Simulation summary

At the DFT (r2SCAN) level, AuCuGa2O4 [P-6m2] (at 8 GPa) shows a calculated smallest direct gap of 2.054 eV.